DFT results

PBE run on trigonal Al3AuCo in P3m1, neutral Al-site vacancy (11-fold site), 30-atom cell, chemical potentials of the pure elements (remark: doubtful: it includes the strain energy of another functional's geometry) finished: formation energy E_f = 1.92 eV